Calculated properties

scalar-relativistic r2SCAN predicts that an isolated He⁰–N⁰ atom pair (spin-polarized (unrestricted), lowest state found) has a net number of unpaired spins at a separation of 0.05 Å of 1, a net number of unpaired spins at a separation of 0.07 Å of 1, a net number of unpaired spins at a separation of 0.1 Å of 1, a net number of unpaired spins at a separation of 0.125 Å of 1, a net number of unpaired spins at a separation of 0.15 Å of 1 and a net number of unpaired spins at a separation of 0.2 Å of 1.
TASK on r2SCAN geometries gives Nb-substituted R3m InGaZnO4 (Ga-site fraction 6.25%, dopant density 7.7×10²⁰ cm⁻³) (Ga and Zn on separate crystal planes, periodically arranged neutral dopants, cell fixed to the undoped r2SCAN one, site point group m, spin-orbit interaction omitted) (remark: not checked against measurements; another form is close in energy, and other methods may prefer it) a rigid-band EF − E_CBM of the pure host at equal electron concentration of 0.918 eV and a density of states at the Fermi energy for a rigid-band model of the pristine host with equal electron density of 1.5e+21 per eV per cm³.
DFT-r2SCAN gives Pd-doped Σ5 (210)[001] symmetric tilt grain boundary of bcc Mo (solute coverage of one atom per 0.89 nm²) (remark: only its sign was checked against measurements) a Rice-Wang change in work of separation per solute atom, solute left in its as-cleaved position (negative if embrittling) of -0.17 eV and a change in ideal work of separation per area, solute remaining where cleavage leaves it of -0.03 J/m².
r2SCAN with semicore states predicts that an O atom (bonded to 3 In at 2.05 to 2.09 Å) in amorphous indium gallium zinc oxide with an atomic ratio of In:Ga:Zn = 3:1:1 (pristine structure from quench run 2) (remark: such values missed their lab check; a learned potential made the glass) has a ¹⁷O QCC (C_Q) of 3.58 MHz.